Computed values

## ZrTa5Ru6 intermetallic (P2/m), (001) surface plane, 20.4 Å thick film
DFT (r2SCAN) results
work function: 4.67 eV

## hafnium cobalt germanide HfCoGe2 (P4/nmm), (101) surface plane, 10.4 Å thick film
r2SCAN+rVV10 results
work function: 4.91 eV

## Ru3Rh3Co2 intermetallic (R-3m), (11-20) surface plane, 6.6 Å thick film
DFT (PBEsol) results
work function: 4.54 eV

## ScIrGa2 (P21/m), (001) surface, 4.8 Å film
WC results
work function: 4.03 eV

## scandium telluride ScTe2 (Immm), (001) surface plane, 13.5 Å thick film
DFT (PBEsol) results
work function: 5.11 eV

## Ru3Pt2Ni intermetallic (Cm), (010) surface plane, 5.4 Å thick film
hybrid DFT (HSE06) results
remark: doubtful
work function: 4.67 eV

## Ba2CaBiO6 (R-3), (11-20) surface, 9.2 Å film
hybrid DFT (HSE06) results
work function: 6.52 eV

## KCrSeTe (R3m), (11-20) surface, 7.9 Å film
DFT (LDA) results
work function: 3.74 eV

## tantalum vanadium boride TaVB4 (P6/mmm), (11-20) surface plane, 6.1 Å thick film
r2SCAN+D3(BJ)-ATM+SOC results
work function: 5.06 eV

## Mg2Pd4AuBi intermetallic (R-3m), (11-20) surface plane, 9.1 Å thick film
DFT (r2SCAN) results
work function: 4.29 eV

## Ti2Ru3Ni2Al3 intermetallic (P4mm), (110) surface plane, 8.5 Å thick film
HISS results
work function: 4.72 eV

## IrRh3 intermetallic (Pmmm), (110) surface plane, 4.4 Å thick film
HSEsol+SOC results
work function: 5.42 eV

## indium selenide In3Se (R-3m), (11-20) surface plane, 3.9 Å thick film
DFT (PBEsol) results
work function: 4.05 eV

## Mo2VSe5Te, aluminum incorporated on the molybdenum sublattice (Al_Mo) (next to 4 Se and 2 Te) in a sheet, 1/6 substitution
HSEsol results
remark: doubtful: this k-mesh is coarse for a metal
work function: 5.47 eV

## HfAgGe2 (P4/nmm), (101) surface, 7.1 Å film
v2-sregTM results
remark: doubtful
work function: 4.77 eV

## Ti3Te, (111) film, about 7 Å thick, with Sn for the outermost Ti
DFT (PBEsol) results
work function: 3.88 eV